Calculated properties

Task: estimate the HSE06 ΔSCF on r2SCAN+rVV10 geometries result for an O atom (in C4FeO4; bonded to C; 3.8 Å above the adsorbate-free surface's top heavy atom; one of 2 alike) of the adsorbed product of the step Fe(CO)5 → Fe(CO)4* + CO on hydroxylated α-Al$_{2}$O$_{3}$(0001) termination with 15.3 μ-OH/nm² (coverage 0.73 per nm²) (remark: not checked against measurements; the product may have lower forms; less sure, as electrons probably drifted into a level that the hole pulls down).
Answer: E$_{B}$(O 1s) minus mean E$_{B}$ of the 5 O bonded to C in gaseous Fe(CO)$_{5}$ -2.65 eV

Q: What does PBEsol ΔSCF on r2SCAN+rVV10 geometries give for an O atom (in C12H28HfO4; bonded to C and Hf, and to Si of the surface) of reacted Hf(OiPr)4 (split into C9H21HfO3 (on O) and C3H7O (on Si)) on amorphous SiO$_{2}$ surface at a coverage of 4.1 Si-CH$_{3}$ groups per nm² (coverage 0.34 per nm²) (remark: not checked against measurements; one small patch, and a learned potential made the glass; other products may be lower)?
A: The core-level O 1s binding-energy shift (relative to O bonded to C and Hf in gaseous Hf(OiPr)4) is 1.11 eV.

Task: estimate the HSE06 ΔSCF on r2SCAN geometries result for the O atom (of those within 4 Å) whose 1s level changes most at an O vacancy holding one H (charge +1) in amorphous In-Ga oxide (In:Ga = 2:1) (remark: not checked against measurements; a learned potential made the glass; without the cell's charged background, about 0.2 eV higher per unit of positive charge; some sites aren't minima in HSE06; some sites include a lasting rearrangement of the glass).
Answer: mean O 1s core-level binding-energy shift over 24 sites (relative to the O mean in the defect-free film) 0.15 eV, O 1s core-level binding energy shift relative to the O average in the defect-free film (minimum over 24 sites) -0.63 eV, O 1s core-level binding energy shift relative to the O average in the defect-free film (maximum over 24 sites) 0.69 eV, O 1s core-level binding energy shift relative to the O average in the defect-free film, averaged over the 5 sites bonded to 2 In and 1 Ga -0.08 eV, O 1s core-level binding energy shift relative to the O average in the defect-free film, averaged over the 3 sites bonded to 2 In and 2 Ga 0.37 eV and O 1s core-level binding energy shift relative to the O average in the defect-free film, averaged over the 8 sites bonded to 3 In and 1 Ga 0.35 eV

Task: estimate the HSE06 ΔSCF on r2SCAN geometries result for the La-S pair (La$_{\mathrm{Hf}}$–S$_{\mathrm{O}}$) in monoclinic HfO$_{2}$ (space group P2$_{1}$/c, no. 14) (charge +1, on the O site with 3 Hf at 2.04 to 2.14 Å, atom: O with 2 Hf at 1.98 to 2.12 Å and 1 La at 2.24 Å, 2.2 Å from the defect) (remark: such values missed their lab check).
Answer: oxygen 1s core-electron binding energy minus its value at the same site in the defect-free lattice -0.22 eV and O 1s BE shift referenced to the mean over O sites in the pristine host -0.48 eV

Q: What does r2SCAN ΔSCF on r2SCAN+rVV10 geometries give for an O atom (bonded to N, and to Al of the surface) of intact adsorbed N2O on bare Al(111) (coverage 0.91 per nm²) (remark: not checked against measurements; at best metastable, as a reacted form is lower)?
A: The O 1s BE shift (after adding the work function of the surface without adsorbates, reference: O attached to N in N$_{2}$O vapor) is -6.64 eV, the O 1s BE shift, initial-state part (adsorbate-free surface WF added, reference: O bonded to N in gas-phase N$_{2}$O) is -1.54 eV and the electronic relaxation part of the work-function-corrected oxygen 1s XPS shift vs. O attached to N in N$_{2}$O vapour (Φ of the adsorbate-free surface added) is -5.10 eV.

Q: What does HSE06 ΔSCF on r2SCAN geometries give for an O atom (neighbours Ga at 1.82 Å (which has 4 O), Ga at 1.88 Å (4 O), Zn at 2.03 Å (5 O); 3.13 Å from the defect) at an O vacancy (charge 0; the missing O was bonded to 2 Ga and 1 Zn; nearest metals Ga at 1.6 Å, Ga at 1.9 Å, Zn at 2.6 Å, Ga at 3.0 Å and Ga at 3.1 Å) in non-crystalline In–Ga–Zn oxide with [In]:[Ga]:[Zn] = 1:2:1 (remark: not checked against measurements; a learned potential made the glass)?
A: The oxygen 1s core-level binding energy minus its mean value in the film without defects is 0.17 eV.

Task: estimate the PBEsol ΔSCF on HSE06 geometries result for an O atom (bonded to 1 Si at 1.59 Å and 1 Hf at 2.03 Å with an angle of 119°; 2.6 Å from the defect's centre; 1.1 Å into the amorphous SiO2 from the interface) at an O vacancy with added N (charge +1; 0.6 Å into the orthorhombic Hf0.5Zr0.5O2 from the interface) in a stack of orthorhombic Hf0.5Zr0.5O2(100) on amorphous SiO2 (remark: atoms' shifts narrowly missed their lab check; one small model of the interface; the alloy is an ordered stand-in; includes a wider rearrangement of the stack; includes this model's interface dipole).
Answer: ΔBE O 1s vs. the mean reference line in pristine orthorhombic Hf$_{0.5}$Zr$_{0.5}$O$_{2}$ 0.34 eV, initial-state (ground-state) contribution to the O 1s CLS vs. the mean line in pristine orthorhombic Hf$_{0.5}$Zr$_{0.5}$O$_{2}$ -0.46 eV and final-state relaxation contribution to the O 1s binding energy shift relative to the average for atoms inside pristine orthorhombic Hf$_{0.5}$Zr$_{0.5}$O$_{2}$ 0.80 eV

Q: What does r2SCAN ΔSCF on HSE06 geometries give for an O atom (bonded to 2 Si at 1.68 to 1.75 Å and 1 Hf at 2.20 Å; 4.4 Å from the defect's centre; 1.9 Å into the amorphous SiO2 from the SiO2/HfO2 interface nearest the channel's upper face) at an O vacancy (charge +2; 0.6 Å into the amorphous SiO2 from the SiO2/HfO2 interface nearest the channel's upper face) in a stack of HfO2/SiO2 on Si(110) (remark: atoms' shifts narrowly missed their lab check; one small model of the interface; includes a wider rearrangement of the stack; a final state kept from drawing electrons into an empty level)?
A: The O 1s core-level shift relative to the same atom in the defect-free structure is 2.74 eV.

Q: What does r2SCAN ΔSCF give for an O atom (neighbours Ga at 1.83 Å (which has 4 O), Zn at 1.91 Å (4 O), In at 2.31 Å (6 O); 2.6 Å from the defect) at interstitial H (charge -1; as H on metal; nearest metals Zn at 1.6 Å, Zn at 1.9 Å, Ga at 2.5 Å, Zn at 2.6 Å and Ga at 3.0 Å) in non-crystalline In–Ga–Zn oxide with [In]:[Ga]:[Zn] = 1:1:2 (remark: not checked against measurements; a learned potential made the glass; usually not the lowest form at this charge; without the cell's charged background, about 0.2 eV higher per unit of positive charge)?
A: The oxygen 1s core-level binding energy minus its mean value in the film without defects is -0.80 eV.

Task: estimate the r2SCAN ΔSCF result for the Cl-Sr pair (Cl$_{\mathrm{O}}$–Sr$_{\mathrm{Zr}}$) in monoclinic ZrO$_{2}$ (charge +3, on the O site with 3 Zr at 2.05 to 2.16 Å, atom: O with 1 Cl at 1.71 Å, 2 Zr at 2.17 to 2.39 Å and 1 Sr at 2.36 Å, 1.7 Å from the defect) (remark: such values missed their lab check; less sure, as charge may have moved towards the hole).
Answer: oxygen 1s core-electron binding energy minus its value at the same site in the defect-free lattice 2.36 eV, O 1s BE shift referenced to the mean over O sites in the pristine host 2.14 eV and core-hole screening component of the oxygen 1s XPS chemical shift vs. the same crystallographic site in the defect-free crystal -0.35 eV

Q: What does PBEsol ΔSCF on r2SCAN geometries give for Hf on Ga's site next to interstitial O in β-Ga2O3 (space group C2/m) (charge +1, on the Ga site with 6 O at 1.94 to 2.07 Å and the O site with 3 Ga at 1.84 to 1.94 Å, atom: O with 1 O at 1.54 Å, 1 Ga at 2.05 Å and 1 Hf at 2.12 Å, part of the defect) (remark: such values missed their lab check; less sure, as charge may have moved towards the hole)?
A: The O 1s BE shift referenced to the mean over O sites in the pristine host is 1.71 eV.

Q: What does HSE06 ΔSCF give for an O atom (bonded to 2 Si at 1.61 to 1.65 Å with an angle of 148°; 2.2 Å from the defect's centre; 1.1 Å into the amorphous SiO2 from the Si/SiO2 interface at the channel's upper face) at an O vacancy (charge 0; 0.1 Å into the amorphous SiO2 from the Si/SiO2 interface at the channel's upper face) in a stack of Hf$_{0.5}$Zr$_{0.5}$O$_{2}$/SiO$_{2}$ on a (001)-oriented silicon substrate (remark: atoms' shifts narrowly missed their lab check; one small model of the interface)?
A: The O 1s core-level shift relative to the same atom in the defect-free structure is -0.07 eV.

Task: estimate the HSE06 ΔSCF result for an O atom (bonded to 2 Si at 1.61 to 1.62 Å with an angle of 146°; 5.2 Å from the defect's centre; 6.0 Å into the amorphous SiO2 from the other interface) at an O vacancy (charge 0; 4.6 Å into the amorphous SiO2 from the interface) in a stack of SiO2 on 4H-SiC(1-100) (remark: atoms' shifts narrowly missed their lab check; one small model of the interface).
Answer: O 1s core-level shift relative to the same atom in the defect-free structure -0.02 eV

Task: estimate the PBEsol ΔSCF on r2SCAN geometries result for an O atom (bonded to 2 Si at 1.64 to 1.75 Å and 1 Ti at 2.18 Å; 3.3 Å from the defect's centre; 2.1 Å into the amorphous SiO2 from the electrode's outer plane) at F on O's site (2.0 Å into the amorphous SiO2 from the electrode's outer plane) in a stack of amorphous SiO2 between TiN(001) electrodes with 1.7 more O per nm² (remark: atoms' shifts narrowly missed their lab check; one small model of the interface).
Answer: O 1s core-level shift relative to the same atom in the defect-free structure -0.75 eV, O 1s initial-state shift referenced to the same atom without the defect -0.42 eV and final-state contribution to the O 1s core-level shift relative to the same atom without the defect -0.33 eV

Q: What does HSE06 ΔSCF give for an O atom (bonded to 2 Ga at 1.91 Å and 1 Sn at 2.02 Å; bonded to the added Sn; 4.0 Å into the amorphous InGaZnO4 from the interface) at Sn on Ga's site with added F (charge 0; 5.0 Å into the amorphous InGaZnO4 from the interface) in a stack of amorphous InGaZnO$_{4}$ capped with amorphous SiO$_{2}$ (model no. 2) (remark: atoms' shifts narrowly missed their lab check; one small model of the interface)?
A: The ΔBE(O 1s) vs. the interior mean of defect-free amorphous InGaZnO$_{4}$ is 0.58 eV.

Q: What does HSE06 ΔSCF give for an O atom (bonded to 1 H at 0.97 Å, 1 Ga at 2.08 Å, 1 Zn at 2.23 Å and 1 In at 2.26 Å; bonded to the added H; 0.9 Å into the amorphous InGaZnO4 from the interface) at an O vacancy with added H and F (charge +2; 0.6 Å into the amorphous InGaZnO4 from the interface) in a stack of amorphous Al2O3 on amorphous InGaZnO4 (remark: atoms' shifts narrowly missed their lab check; one small model of the interface; includes a wider rearrangement of the stack; an unsure alignment)?
A: The ΔBE(O 1s) vs. the interior mean of defect-free amorphous InGaZnO$_{4}$ is 1.94 eV.